Calculated properties

TiP$_2$S$_6$ (Fdd2, orthorhombic); r2SCAN; valence-band separation E$_{v1}$ − E$_{v2}$: 0.12 eV